HCO(ads) → CO(ads) + H(ads) on the Ru(0001) surface; harmonic transition-state theory on optB88-vdW//rev-vdW-DF2 (remark: the same calculation in rev-vdW-DF2 missed its lab check on barriers; no saddle, as the path falls straight to the products); log10 of the forward rate coefficient in s⁻¹ at 200 °C 12.8; log10 of the forward rate coefficient in s⁻¹ at 300 °C 12.8; log10 of the forward rate coefficient in s⁻¹ at 400 °C 12.8; log₁₀(k_−1/s⁻¹), reverse step, per site with θ = 1 for each reacting adsorbate, T = 300 °C 2.0
zinc-blende GaP [F-43m], O(P), -1 charge state, excluding phonon scattering by free carriers; HSE06 (partly with r2SCAN force constants) + T-matrix and Boltzmann transport (remark: the same calculation in r2SCAN missed its lab check on dopants that give free carriers; the defect's scattering is probably a little low; from a small supercell, whose images affect the defect strongly); κph (T = 300 K, n_def = 1 × 10¹⁷ cm⁻³) 113 W/mK; κ_lat(300 K) at a defect concentration of 1×10¹⁸ cm⁻³ 107 W/mK; lattice thermal conductivity at 300 K for a defect concentration of 1 × 10¹⁹ cm⁻³ 78.8 W/mK; lattice thermal conductivity at 300 K for a defect concentration of 1 × 10²⁰ cm⁻³ 39.2 W/mK; phononic thermal conductivity at 300 K with 1 × 10²¹ defects per cubic centimetre 15.2 W/mK
a-InGaZnO4 (6.9 OH/nm²), O atom (in C6H15O3Si; bonded to C and Si) of the adsorbed product of the step O-H* + Si(OEt)4 → O-Si(OEt)3* + EtOH, adsorbed at an areal density of 0.86/nm²; r2SCAN+rVV10 (remark: one small patch, and a learned potential made the glass; the surface is metastable, as it has a lower form; the product may have lower forms); O–C bond length 1.44 Å; O–Si bond length 1.62 Å; z coordinate relative to the highest non-hydrogen atom of the slab without adsorbate 1.8 Å
bare m-HfO2(-111) surface, F atom (in F3Si; bonded to Si, and to Hf of the surface) of reacted SiF4 (split into F3Si (on Hf and O) and F (on Hf)), adsorbed at an areal density of 0.76/nm²; r2SCAN ΔSCF on r2SCAN+rVV10 geometries (remark: its lab check passed, but had no case like this; other products may be lower); F 1s binding energy (referenced to the vacuum level of the adsorbate-free surface, calibrated to one measured line) 693.05 eV
SiO2(101) (α-cristobalite, single SiOH: 4.9 nm⁻²), N atom (bonded to 3 C and Al) of intact adsorbed AlH3(NEtMe2), adsorbed at an areal density of 0.61/nm²; r2SCAN ΔSCF on r2SCAN+rVV10 geometries (remark: its lab check passed, but had no case like this); N 1s binding energy (referenced to the vacuum level of the adsorbate-free surface, calibrated to one measured line) 405.83 eV
diamond cubic Si, Au(i), in the q = +1 charge state; HSE06 (partly with r2SCAN force constants) + T-matrix (remark: not checked against measurements; from a small supercell, whose images affect the defect strongly; rough, as an atom is too loosely held to be harmonic); resonance frequency for phonon scattering 0.66 THz
pristine Mo(110), reaction MoCp2H2 → MoH(C5H5)2* + H* (MoCp2H2 = bis(cyclopentadienyl)dihydridomolybdenum) at a full inhibitor layer of bis(dimethylamino)dimethylsilane (bound by SiMe2(NMe2)2 → SiC6H17N2* + ½ H2; 2.0 per nm²), less one molecule per cell,, A = 1.54 nm² per cell; r2SCAN+rVV10 (remark: not checked against measurements); transition-state energy relative to the separated reactants -2.01 eV; ΔE‡ (from the adsorbed state) 0.18 eV; ΔETS = ETS(with inhibitor) − ETS(without inhibitor), best site on each surface 1.26 eV; ΔE_rxn (separated reactants → adsorbed products) -2.75 eV
single B atom on a pristine freestanding h-BN monolayer, at the TS for diffusion through the layer; rev-vdW-DF2 on r2SCAN+rVV10 geometries (remark: bonds of the sheet break open; changing places with one of the sheet's atoms may be far easier); magnetic moment from the integrated net spin density 1 μB
β-Si3N4(0001) with 6.0 NH2 and 6.0 NH per nm², Cl atom (in Cl2Si; bonded to Si; one of 2 alike) of reacted SiCl2 (turned into Cl2H2NSi (with NH2 from the slab, on Si)), coverage 0.67 per nm²; PBEsol ΔSCF on r2SCAN+rVV10 geometries (remark: not checked against measurements; other products may be lower); chemical shift ΔEb of the chlorine 2p3/2 binding energy relative to chlorine bonded to silicon in SiCl2 vapour -2.72 eV
fluorinated monoclinic ZrO2(001) with 7.5 bridging F/nm², after adsorption of 3.7 HF/nm², removal of one surface atom as H2O(g), surface area of 1.07 nm² per cell; r2SCAN+rVV10 (remark: not checked against measurements; an upper bound); lowest-energy removal cost among the sites examined, any ligands taken off the surface 2.20 eV
pristine Cu(111), reaction Ru(EtCp)2 → Ru(EtCp)* + EtCp* (Ru(EtCp)2 = bis(ethylcyclopentadienyl)ruthenium) at a full inhibitor layer of aniline (bound by aniline → C6H6N* + ½ H2; 5.4 per nm²), less one molecule per cell,, in-plane cell area 1.48 nm², pressure of the gas 10 Pa; transition-state theory on rev-vdW-DF2//r2SCAN+rVV10 (remark: not checked against measurements; a surface atom is drawn up, over an unknown barrier; from a constrained structure, not a true saddle; the top may be a constrained point on the way into the layer; with estimated vibrations); log10 of the rate constant from the adsorbed state in s⁻¹ at 250 °C -37.9
aqueous-phase reaction between H2O and SiH2(OH)(AsH2) forming SiH2(OH)2 and AsH3, un-ionized molecules at 1 M in pure water, without explicit solvation; PBE0-D3(BJ)/SMD//B3LYP-D4 (remark: checked against only a few measurements); ΔrG(25 °C) -67.6 kJ/mol